SevenNet-0 (machine-learned potential) predicts that Cu2 La1 Ni1 (R-3m) has a ΔE$_{f}$ of -0.20 eV/atom.